First-principles data

potassium hexachlorostannate (Fm3̄m), at 1 GPa / DFT (PBEsol) / lowest optical-branch frequency at the BZ center (negative for an imaginary mode): -43.51 cm^-1
CdI2-type hafnium diselenide / optB88-vdW / lowest optical-branch frequency at the BZ center (negative for an imaginary mode): 91.45 cm^-1
silver chromium disulfide (R3m), +2% biaxial strain in the (0001) plane, other dimensions held / PET-OMat-S (machine-learned potential) / lowest optical-branch frequency at the BZ center (negative for an imaginary mode): 17.81 cm^-1
B2 AlRu, -2% uniaxial strain along [111] / SevenNet-l3i5 (machine-learned potential) / lowest optical-branch frequency at the BZ center (negative for an imaginary mode): 223.8 cm^-1
MoSSe (P63mc), +0.8% biaxial strain in the (0001) plane / MACE-MPA-0+D3(BJ) (machine-learned potential) / lowest optical-branch frequency at the BZ center (negative for an imaginary mode): 23.51 cm^-1
BiSbSe₃ (Cm) / DFT-LDA / lowest optical-branch frequency at the BZ center (negative for an imaginary mode): 35.66 cm^-1
BaSrHfTiO₆ (F4̄3m) / MACE-MPA-0 (machine-learned potential) / lowest optical-branch frequency at the BZ center (negative for an imaginary mode): -45.19 cm^-1
CaAl₂HfO₆ (P4/mmm) / MACE-MPA-0+D3(BJ) (machine-learned potential) / lowest optical-branch frequency at the BZ center (negative for an imaginary mode): -172.2 cm^-1
Sr₂HfSnO₆ (I4/m), +1% uniaxial strain along [110] / SevenNet-0+D3(BJ) (machine-learned potential) / lowest optical-branch frequency at the BZ center (negative for an imaginary mode): -91.74 cm^-1
Al₂AsSb (P3m1), +2% uniaxial strain along [1-100], other dimensions held / PET-OMAD-S+D3(BJ) (machine-learned potential) / lowest optical-branch frequency at the BZ center (negative for an imaginary mode): 40.10 cm^-1
cubic STO, +1.5% uniaxial strain along [111] / DFT (PBEsol) (remark: doubtful) / lowest optical-branch frequency at the BZ center (negative for an imaginary mode): -114.4 cm^-1
MgSc2Al (Fm-3m) / PW91 / lowest optical-branch frequency at the BZ center (negative for an imaginary mode): 206.8 cm^-1